First-principles data

formula; symmetry; case; functional; remark; formation enthalpy [eV]
Pd₂Se₃Te; Pc; neutral Pd-site vacancy (next to 4 Se and 2 Te), 24-atom simulation cell, with respect to the elemental phases; rev-vdW-DF2; -; 0.8
InGa5As2Sb4; P1; neutral As-on-Sb antisite (site 1 of 4), 24-atom cell, from the pure elements; LDA; doubtful: it includes the strain energy of another functional's geometry; 0.0
CoNiSi4; P4/mmm; neutral Ni-on-Co antisite, 24-atom cell, from the pure elements; PBEsol; -; 0.4
CoMnNi₆; P4/mmm; neutral Mn on the Co site, 32-atom simulation cell, with respect to the elemental phases; PET-OMat-S (machine-learned potential); -; -0.6
N₂TiZr; P4/mmm; neutral Ti-site vacancy, 32-atom simulation cell, with respect to the elemental phases; r2SCAN; doubtful: it includes the strain energy of another functional's geometry; 2.4
MgZnAl4O8; F-43m; neutral O vacancy (next to 3 Al and 1 Mg), 28-atom cell, from the pure elements; PBE; -; 6.6
Ge₂InTe₅Y; P3m1; neutral Te-site vacancy (next to 3 Ge and 3 Y), 36-atom simulation cell, with respect to the elemental phases; rev-vdW-DF2; doubtful; 2.5
ScGaAl2P4; P4/mmm; neutral P vacancy (next to 4 Al, 1 Ga and 1 Sc), under +3% of biaxial strain in the (001) plane, 32-atom cell, from the pure elements; MACE-MPA-0 (machine-learned potential); -; 0.7